Computed values

Formula  Symmetry  System  Functional  Remark  Nitrogen-14 hyperfine interaction tensor eigenvalue closest to zero [MHz]  ¹⁴N principal hyperfine coupling constant (middle by magnitude) [MHz]  Largest-magnitude principal component of the nitrogen-14 hyperfine interaction [MHz]  Core contribution to A_iso(¹⁴N) [MHz]
wurtzite AlN  P63mc  Ge on Al's site next to Ge on Al's site, charge +1, spin 1/2, about Cs symmetry, nucleus: N with 2 Ge at 1.82 to 2.20 Å and 2 Al at 1.87 Å, 2.2 Å from the atom with the most spin  HSE06  this charge is never the stable one  108  108  138  -8.03
h-boron nitride  -  B–Al complex (B_N–Al_B), at the measured lattice, charge -1, spin 1/2, about Cs symmetry, nucleus: N with 3 B at 1.42 to 1.53 Å, 2.62 Å from the atom with the most spin, mean of 2 alike  HSE06  -  5.15  5.23  9.27  -1.08
wurtzite GaN  P63mc  Fe on Ga's site next to interstitial N, charge +2, spin 2, about C1 symmetry, nucleus: N with 1 Fe at 1.93 Å and 3 Ga at 1.96 Å, 1.93 Å from the atom with the most spin  HSE06  may be spin-contaminated  3.87  4.10  7.44  -2.20